Within transition-state theory on r²SCAN+rVV10, tricarbonyl(1,3-cyclohexadiene)ruthenium adsorbed on a full inhibitor layer of acetic acid (bound by AcOH + OH* → C2H3O2* + H2O; 3.4 per nm²), less one molecule per cell, on amorphous SiO2 with 4.1 OH per nm² (1.45 nm² cell, gas at 10 Pa) (remark: not checked against measurements; one patch of a glass that a learned potential made; the slab has a lower form; with estimated vibrations) is found to have a log10 θ_eq of the intact molecule at 250 °C, neglecting reactions of -8.3.
Within transition-state theory on optB88-vdW//r²SCAN+rVV10, bis(ethylcyclopentadienyl)ruthenium adsorbed on a full inhibitor layer of HCOOH (bound by HCOOH → CHO2* + ½ H2; 7.6 per nm²), less one molecule per cell, on Ru (0001), bare (1.57 nm² cell, gas at 10 Pa) (remark: not checked against measurements; with estimated vibrations) is found to have a log10 θ_eq of the intact molecule at 250 °C, neglecting reactions of -5.6.
Bis(ethylbenzene)molybdenum adsorbed on a-Si3N4 with 4.3 NH2/nm² and 4.3 NH/nm² (1.16 nm² cell, gas at 10 Pa) was studied in transition-state theory on HSE06-D3(BJ)//r²SCAN+rVV10 (remark: not checked against measurements; a structure isn't fully relaxed; crowded by its periodic images; one patch of a glass that a learned potential made; the slab has a lower form), where its log10 θ_eq of the intact molecule at 250 °C, neglecting reactions equals -3.6.
Within transition-state theory on rev-vdW-DF2//r²SCAN+rVV10, MoCl5 adsorbed on a full inhibitor layer of dichlorodimethylsilane (bound by SiMe2Cl2 → SiC2H6* + 2 Cl*; 2.0 per nm²), less one molecule per cell, on W (110), bare (1.48 nm² cell, gas at 10 Pa) (remark: not checked against measurements; the inhibitors move aside, over an unknown barrier; with estimated vibrations) is found to have a log10 θ_eq of the intact molecule at 400 °C, neglecting reactions of 0.0.